{"formula": "lithium vanadium disulfide (LiVS2)", "sg": "P63/mmc", "xc": "r²SCAN+rVV10", "lowest optical phonon frequency at Γ [cm⁻¹]": 72}
{"formula": "AlCrV2O8", "sg": "C2/m", "xc": "r²SCAN+U", "lowest optical phonon frequency at Γ [cm⁻¹]": 178}
{"formula": "Hf2TeO6", "sg": "P21/c", "xc": "r²SCAN+D4", "lowest optical phonon frequency at Γ [cm⁻¹]": 47, "maximum zone-center phonon frequency with LO-TO splitting [cm⁻¹]": 812, "out-of-plane static dielectric constant": 20.16}
{"formula": "LaGdCuTiO6", "sg": "Pc", "xc": "r²SCAN+U", "lowest optical phonon frequency at Γ [cm⁻¹]": 75}
{"formula": "Bi3FeMo2O12", "sg": "C2/c", "xc": "r²SCAN+U", "lowest optical phonon frequency at Γ [cm⁻¹]": 48}
{"formula": "TaVO4", "sg": "I41md", "xc": "r²SCAN+U", "lowest optical phonon frequency at Γ [cm⁻¹]": 110}
{"formula": "ordered W0.5Mo0.5S4", "sg": "Amm2", "xc": "r²SCAN+rVV10", "lowest optical phonon frequency at Γ [cm⁻¹]": 10, "maximum zone-center phonon frequency with LO-TO splitting [cm⁻¹]": 477, "largest principal static dielectric constant": 10.5}
{"formula": "V3MoO6", "sg": "R3", "xc": "r²SCAN+U", "lowest optical phonon frequency at Γ [cm⁻¹]": 205}
{"formula": "Hg3MoO4", "sg": "P2/c", "xc": "r²SCAN+rVV10", "lowest optical phonon frequency at Γ [cm⁻¹]": 29, "maximum zone-center phonon frequency with LO-TO splitting [cm⁻¹]": 925}
{"formula": "Li2VHO2", "sg": "P-3m1", "xc": "r²SCAN", "lowest optical phonon frequency at Γ [cm⁻¹]": 198}
{"formula": "SmY2Ta3O12", "sg": "C2/c", "xc": "r²SCAN", "lowest optical phonon frequency at Γ [cm⁻¹]": 83, "maximum zone-center phonon frequency with LO-TO splitting [cm⁻¹]": 833, "lowest polar phonon frequency [cm⁻¹]": 153, "static birefringence": 1.89}
{"formula": "NaSnN", "sg": "P63mc", "xc": "r²SCAN+rVV10", "lowest optical phonon frequency at Γ [cm⁻¹]": 22, "maximum zone-center phonon frequency with LO-TO splitting [cm⁻¹]": 544, "average polar-mode frequency ⟨ω⟩ [cm⁻¹]": 283}
{"formula": "CdVO3", "sg": "Pnma", "xc": "r²SCAN+U", "lowest optical phonon frequency at Γ [cm⁻¹]": 49}
{"formula": "BaCdSiS4", "sg": "Ama2", "xc": "r²SCAN+rVV10", "lowest optical phonon frequency at Γ [cm⁻¹]": 40, "maximum zone-center phonon frequency with LO-TO splitting [cm⁻¹]": 574, "average polar-mode frequency ⟨ω⟩ [cm⁻¹]": 131}
{"formula": "YRuO4", "sg": "P21/c", "xc": "r²SCAN", "lowest optical phonon frequency at Γ [cm⁻¹]": 70}
{"formula": "MnTi2O5", "sg": "C2/c", "xc": "r²SCAN", "lowest optical phonon frequency at Γ [cm⁻¹]": 127}
{"formula": "K2Mg3Te4", "sg": "Cm", "xc": "r²SCAN+rVV10", "lowest optical phonon frequency at Γ [cm⁻¹]": 37, "maximum zone-center phonon frequency with LO-TO splitting [cm⁻¹]": 321, "average polar-mode frequency ⟨ω⟩ [cm⁻¹]": 65}
{"formula": "CoSnTa2O8", "sg": "P-421m", "xc": "r²SCAN+U", "lowest optical phonon frequency at Γ [cm⁻¹]": 47}